| Crystal | Space group | Case | Method | Remark | Result |
|---|---|---|---|---|---|
| Al occupying Ru sites at the coincidence-lattice interface of RuAl(110) against Ti-terminated TiN(111) | - | 13:21 surface-cell coincidence at 11.3° rotation, TiN strained by 1.7% and -1.2%, one antisite atom per 1.64 nm² | DFT (PBEsol) | the same calculation in r2SCAN missed its lab check; an idealized interface, with no sites tried inside the TiN; the conductor would break within itself first | Rice-Wang change in the work of separation per antisite atom (negative if embrittling) (antisite atom on the RuAl fracture surface) -0.98 eV |
| iridium thermal ALD on the Ir(111) surface by alternating IrH(PF3)4 and H2 pulses | - | doses: 10 Pa for 2 s then 100 Pa for 10 s, with 5 s purges | a mean-field microkinetic model on r²SCAN+rVV10//rev-vdW-DF2 (worse than guessing on published processes) | this model missed its lab check; unlimited, CVD-like growth from an endless supply of gas | net Ir growth per cycle (100 °C) 0.20 atoms/nm² |
| a 6-atom Ti cluster on bare cubic TaN(100), distorted | - | lowest form found, unreacted with the surface | RPBE | the same calculation in r2SCAN+rVV10 missed its lab check; a larger cell may hold a lower, longer shape; rests on an intact structure that is metastable against reacting with the surface; a soft, vacancy-free slab, unlike the real crystal | binding energy per atom against isolated adatoms (positive if bound) 1.14 eV; energy per atom relative to the bulk metal 0.49 eV; binding energy per atom against free atoms (positive if bound) 4.32 eV; energy to split into adsorbed clusters of 4 and 2 atoms 1.58 eV; energy to split into adsorbed clusters of 3 and 3 atoms 2.56 eV |
| Ru_6 on clean AlN(10-10) | - | lowest-energy flat-lying configuration | r²SCAN+rVV10 | the program warned about an electronic state; the flat form isn't level | shortest Ru-Ru distance within the cluster 2.22 Å; shortest distance to a surface N atom 1.99 Å; net Bader charge on the cluster -0.86 e; net Hirshfeld spin moment on the cluster 2.0 μB; adhesion energy against the free cluster frozen in this shape (positive if bound) 11.53 eV |
| the gas-phase dissociative electron attachment e⁻ + SnCl3(NHtBu) → SnCl3 + NHtBu⁻ | - | - | PBE0-D3(BJ)//ωB97X-D3(BJ) | not checked against measurements | thermochemical threshold energy at 0 K 2.12 eV |
| gas-phase reaction Si(OiPr)4 + HF → SiF(OiPr)3 + iPrOH | - | - | ωB97M(2)//PBE0-D3(BJ) | not checked against measurements; the barrier from the reactants' complex may be much higher | activation enthalpy at 298 K (one step, from separated reactants) 54.9 kJ/mol |
| the gas-phase reaction CH3C(CH3)NC(CH3)O → CH3C(CH3)NCO + CH3 | - | - | PBE0-D3(BJ) | - | reaction enthalpy at 298 K 289.1 kJ/mol; reaction entropy at 298 K and 1 bar 171 J/(mol K) |
| Cu atom dissolved interstitially in amorphous W36Si14N50 | - | relaxed from the largest voids, site-averaged | RPBE on r²SCAN geometries | not checked against measurements; a learned potential made the glass; the glass settled further at some sites | solution energy (against bulk Cu) 0.74 eV |
| beta-gallium oxide | - | As at the O position (As_O), 4-fold Ga-coordinated O site, mean distance 2.01 Å, total magnetic moment 0 μB for q = +3 and 1 μB for q = +2, metastable configuration for q = +2 | HSE06 hybrid DFT | it has rearranged away from the named sites; one charge is never the lowest (negative U); the host also self-traps holes; such barriers missed their lab check, and real ones can be far lower | classical capture barrier from the configuration-coordinate curves (hole capture at charge +2) 0.51 eV |
| one Cr atom on free-standing pristine monolayer 1T-PtS2 | - | at the transition state for passing through | r²SCAN+rVV10 | - | distance from the sheet's mid-plane 0.00 Å; Bader charge of Cr 1.29 e; Hirshfeld moment of Cr 2.16 μB; net spin moment 2 μB; shortest Cr-S distance 2.19 Å; shortest Cr-Pt distance 2.19 Å |
| an adlayer of iPr-amd on Ni-terminated δ-Ni2Si(100) (axes b < a < c) | - | 1.57 nm² cell, iPr-amd: N,N'-diisopropylacetamidinate | optB88-vdW//rev-vdW-DF2 | not checked against measurements | mean formation energy per adsorbate (0.6 per nm², against CH4(g), NH3(g) and H2(g)) 4.75 eV; mean formation energy per adsorbate (1.3 per nm², against CH4(g), NH3(g) and H2(g)) 4.79 eV; mean formation energy per adsorbate (1.9 per nm², against CH4(g), NH3(g) and H2(g)) 5.09 eV |
| SnO2 (tetragonal, P42/mnm) with 3.12% Nb occupancy of the Sn site (8.6×10²⁰ cm⁻³) | - | periodic dopants in the neutral charge state, lattice vectors of the r2SCAN-relaxed undoped host, spin-orbit effects omitted | LAK on r²SCAN geometries | not checked against measurements; dopant states pin the Fermi level, so the carrier count is an estimate | mean energy of the lowest majority-spin Nb d level in the conduction band (above the valence band edge) 2.81 eV; bottom of the lowest majority-spin Nb d level in the conduction band (above the valence band edge) 2.78 eV; top of the lowest majority-spin Nb d level in the conduction band (above the valence band edge) 2.82 eV; filling of the lowest majority-spin Nb d level in the conduction band 85 %; share on Nb of the lowest majority-spin Nb d level in the conduction band 73 % |
| amorphous SiO2 film surface with an areal OH density of 4.1/nm² | - | reaction Mo(CO)6 → Mo(CO)5* + CO at a full inhibitor layer of butyltrihydroxysilane (bound by Si(nBu)(OH)3 + H* → SiC4H11O2* + H2O; 2.8 per nm²), less one molecule per cell,, slab cell with a surface area of 1.45 nm² | optB88-vdW//r²SCAN+rVV10 | not checked against measurements; an unconfirmed saddle; one patch of a glass that a learned potential made; the slab has a lower form | transition-state energy (relative to the separated reactants) 0.28 eV; activation barrier (from the adsorbed state) 1.32 eV; shift of the transition-state energy by the inhibitor (inhibited less uninhibited surface, each at its best site) 0.13 eV |
| the aqueous cleavage of the Ti-O bond of Ti(OH)3-OTi(OH)3 (a cluster model of TiO2) by NH2OH (by its O) | - | 3 further explicit waters, etchant at 1 mol/L, direct path with no adduct | ωB97M-V/SMD//B3LYP-D4 | this method missed its lab check; includes the metal's uptake of water; the metal may hold too few waters; forms with a further bridge, which can be much lower, were left out | electronic energy of the reactant complex relative to the separated reactants -80.4 kJ/mol; electronic energy of the transition state relative to the separated reactants (Ti-O forms and Ti-O breaks) -40.7 kJ/mol; electronic energy of the product complex relative to the separated reactants -43.6 kJ/mol |
| gas-phase ionizing electron–Ir(OAc)2 collision yielding Ir(OAc) + OAc⁺ + 2e (fragment ion rearranged) | - | - | PBE0-D3(BJ)//ωB97X-D3(BJ) | not checked against measurements; a ground state's spin is unsure | thermochemical threshold energy at 0 K 12.84 eV |
| CaF2(111) | - | reaction Ca* + 2 F* + 2 CH4(g) → Ca vacancy + Ca(CH3)2(g) + 2 HF(g) at a top Ca atom (originally bonded to 7 F), 1.52 nm² cell | HSE06-D3(BJ)//r²SCAN+rVV10 | r2SCAN+rVV10 missed its lab check on which materials etch | overall reaction energy per atom removed 11.80 eV |
| Pt(MeCp)Me3 adsorbed on amorphous Si3N4 with 4.3 NH2 and 4.3 NH per nm² | - | coverage 0.86 per nm², intact | r²SCAN+rVV10 | one small patch, and a learned potential made the glass; the surface is metastable, as it has a lower form | deformation energy of the surface 0.02 eV; deformation energy of the adsorbate 0.03 eV; interaction energy of the deformed adsorbate and surface -0.82 eV; nonlocal dispersion term of the adsorption energy -0.50 eV |
| amorphous InGaZnO4 generated with a cooling rate of 3 K/ps | - | Zn atom (bonded to 4 O; 3.64 Å from the defect) at interstitial H (charge -1; as a hydroxyl; nearest metals Ga at 2.4 Å, Ga at 2.4 Å, Zn at 2.5 Å, In at 3.1 Å and In at 3.2 Å) | LAK on r²SCAN geometries | such values missed their lab check; a learned potential made the glass; metals trap two of the electrons, and in HSE06 such forms are almost never as stable as charge +1; includes a lasting rearrangement of the glass | quadrupole coupling C_Q of ⁶⁷Zn 21.3 MHz |
| sulfur impurity at the CSL Σ3 (112)[1-10] symmetric tilt boundary in face-centred cubic rhodium | - | solute replacing Rh at 1.4 Å from the GB plane, coverage of 1 atom per 0.71 nm² | r2SCAN meta-GGA | this method missed its lab check | segregation energy from a substitutional site in bulk Rh (negative if bound) -0.58 eV |
| polar orthorhombic Hf0.5Zr0.5O2 with Sn substituting for 12.5% of the cations | - | at zero stress, single quasirandom Hf14Zr14Sn4O64 supercell without domain walls, tensor axes: 1 long axis, 3 along P (P = 0 in fluorite) | r2SCAN meta-GGA | not checked against measurements | piezoelectric constant e33 -2.29 C/m²; piezoelectric constant e31 -3.62 C/m²; piezoelectric constant e32 -2.21 C/m²; piezoelectric constant e15 -0.52 C/m²; piezoelectric constant e24 0.45 C/m² |
| H-terminated Si(110) except at the reaction site | - | reaction Cl* + H* → HCl(g) (recombinative desorption) at two top atoms that surface each other across a trough (Si-Cl and Si-H), lateral cell area of 1.25 nm² | transition-state theory on RPBE//r²SCAN+rVV10 | r2SCAN+rVV10 missed its lab check on barriers; the products lie above the transition state | log10 of the rate constant of crossing the barrier in s⁻¹ (400 °C) -5.6; log10 of the rate constant of crossing the barrier in s⁻¹ (600 °C) -1.1; log10 of the rate constant of crossing the barrier in s⁻¹ (800 °C) 1.8; log10 of the rate constant of crossing the barrier in s⁻¹ (1000 °C) 3.7 |
| amorphous Al2O3 film surface with an areal OH density of 7.2/nm² | - | reaction [C6H6N]* + W(CO)6 → [C6H6N]W(CO)5* + CO at a full inhibitor layer of aniline (bound by aniline + OH* → C6H6N* + H2O; 4.5 per nm²), surface cell area 1.11 nm², p = 10 Pa | transition-state theory on rev-vdW-DF2//r²SCAN+rVV10 | not checked against measurements; a structure isn't fully relaxed; from a constrained structure, not a true saddle; one patch of a glass that a learned potential made; the slab has a lower form; with estimated vibrations | Arrhenius activation energy of the reaction from the adsorbed state (250 °C) 5.04 eV; log10 of the rate constant of the reaction from the adsorbed state in s⁻¹ (250 °C) -36.4; log10 of the reaction probability per collision (250 °C) -51.1 |
| perovskite SrTiO3 with 4 Sr replaced by Ca in a supercell of 8 formula units | - | one quasi-random cell, (001) film at -3% biaxial strain, space group P42mc, pseudocubic axes a ≤ b | DFT-LDA | not checked against measurements; the perovskite cell's tilts and polarity may come from its cation order; for one orientation of the dopants; the cell is polar, so this may be a frozen ferroelectric's response; omits the quantum motion that keeps real SrTiO3 non-polar; includes local shifts around the defects | ionic polarization from formal charges 43.4 μC/cm² |
| B-niobium pentoxide | No. 15 | Cr at the Nb position (Cr_Nb) | r²SCAN with HSE06 band edges | less sure for a partly filled d or f shell; the host's gap is unsure; this method missed its lab check | transition level above valence band (+1/0) 1.81 eV; transition level below conduction band (+1/0) 2.25 eV |
| Li atom dissolved interstitially in amorphous Na2Si2O5 | - | charge state +1, averaged over the lowest-energy site in each cell | r2SCAN meta-GGA | this method missed its lab check; a learned potential made the glass | distance from Li to its nearest atom 1.86 Å |
| Cu substituting for Al at the asymmetric 31° grain boundary (-5 -3 4)/(-3 2 1) in θ-CuAl2 | - | lowest arrangement found, 7.25 antisite atoms per nm² | LAK + Landauer transport | the same calculation in r2SCAN missed its lab check on pure metals' clean boundaries; includes any change in the boundary's own structure; may depend on the cell's size | specific resistance added to the clean boundary's 0.353 fΩ m² |
| N on Zr's site in free-standing monolayer ZrNCl (β) | - | - | dielectric-dependent range-separated hybrid r²SCAN | - | most stable charge with Fermi level in mid gap 1 e; highest stable charge 1 e; lowest stable charge -2 e |
| a-In-Zn-O (cation ratio In:Zn = 2:1) | - | O atom (bonded to 3 In at 2.05 to 2.34 Å), no defects, quench #1 | LAK on r²SCAN geometries | such values missed their lab check; a learned potential made the glass | quadrupole coupling C_Q of ¹⁷O -3.94 MHz |
| single O adatom on a freestanding 1T-PtS2 monolayer | - | - | rev-vdW-DF2 | not checked against measurements | formation energy when neutral (from O2 gas) -1.00 eV |
| Si substituting for Al at the coincidence interface of Al-terminated θ-CuAl2(001) with O-terminated α-quartz SiO2(0001) | - | substituting on the most open Al site, one solute atom per 1.08 nm², matched at 3:5 surface cells, rotated by 15°, SiO2 strained by 3.5% and -0.4% | r2SCAN meta-GGA | not checked against measurements; an idealized interface, with no sites tried inside the SiO2; the partner has distorted | segregation energy from a substitutional site in bulk CuAl2 (negative if bound) 0.00 eV |
| OSG network (SiCOH) of composition Si27C18O45H54 with 1.5 silicon atoms per CH3 group | - | reaction Si-O + CH3OH → Si-OCH3 + H-O of one molecule with one Si-O bond, one scissile bond of 1.63 Å selected for a low-lying transition state, with 4 O around the target Si and 2 Si around the leaving O, whose other bond is at 134° to it | r²SCAN+rVV10 | the glass is a bond-switching model | zero-point correction to the energy of the molecule beside the bond before it reacts (relative to the free gas and the empty glass) 0.04 eV; zero-point correction to the transition-state energy (relative to the free gas and the empty glass) -0.06 eV; zero-point correction to the reaction energy (from the free gas and the empty glass) 0.05 eV |
| one additional C atom incorporated in an amorphous W2N matrix | - | in one cell, at the most stable site, with nearby atoms W 2.04, W 2.05, W 2.17, W 2.21, W 2.22, W 2.42 Å away, without zero-point energy | r2SCAN meta-GGA | not checked against measurements; a learned potential made the glass | solution energy at the most stable site (per atom, from diamond) -0.27 eV |